DFT results

crystal, symmetry, theory, rigidity modulus [GPa], tensile modulus [GPa]
KInTe2, I4/mcm, r2SCAN+rVV10, 14, 34
Ag3SbTe3, R-3, r2SCAN+rVV10, 18, 47